{"formula": "I41md NbAs(101) on Pnma YF3(010)", "xc": "r2SCAN+rVV10", "remark": "this method failed a lab check: work of separation", "work of separation [J m⁻²]": 0.626}
{"formula": "hexagonal WSe2(0001) covered by hexagonal ZnO(0001)B, lattice match 2", "xc": "r2SCAN+rVV10", "work of separation [J m⁻²]": 0.609, "minimum atom–atom distance between film and substrate [angstrom]": 2.76}
{"formula": "η′-Cu6Sn5(001) covered by cubic ScB12(110)", "xc": "r2SCAN+rVV10", "work of separation [J m⁻²]": 2.22, "minimum atom–atom distance between film and substrate [angstrom]": 2.02, "Φ(ScB12) − Φ(Cu6Sn5) [eV]": 0.858}
{"formula": "orthorhombic SrCaSn(001) covered by rhombohedral MgCN2(01-12), lattice match 3", "xc": "r2SCAN+rVV10", "work of separation [J m⁻²]": 0.582, "minimum atom–atom distance between film and substrate [angstrom]": 2.69, "interfacial dipole [eV]": -0.186}
{"formula": "hexagonal ZnS(0001)A [4H polytype] covered by rhombohedral Bi3Se4(0001)", "xc": "r2SCAN+rVV10", "remark": "this method failed a lab check: work of separation", "work of separation [J m⁻²]": 0.664}
{"formula": "R-3m LiCoO2(10-14) on Pm-3m SrTiO3(100)", "xc": "r2SCAN+rVV10", "work of separation [J m⁻²]": 2.48, "minimum atom–atom distance between film and substrate [angstrom]": 1.96, "interfacial dipole [eV]": -0.0834}
{"formula": "cubic Ca3SnO(100) covered by monoclinic NbSb2(10-1)", "xc": "r2SCAN+rVV10", "remark": "this method failed a lab check: work of separation", "work of separation [J m⁻²]": 1.06}
{"formula": "cubic CsH(100) covered by orthorhombic PtSi(011)", "xc": "r2SCAN+rVV10", "remark": "this method failed a lab check: work of separation", "work of separation [J m⁻²]": 1.02}